Computed values

Task: estimate the DFT (r2SCAN) result for the aluminum vanadium oxide AlVO3 (No. 148) (start: r²SCAN).
Answer: band gap of the r2SCAN starting point for G0W0 0.70 eV

Q: What does DFT (r2SCAN) give for the yttrium molybdenum oxide YMoO3 (No. 62) (start: r²SCAN)?
A: The band gap of the r2SCAN starting point for G0W0 is 1.69 eV.

Q: What does DFT (r2SCAN) give for ZnFeRhO4 (Imma) (start: r²SCAN)?
A: The band gap of the r2SCAN starting point for G0W0 is 0.63 eV.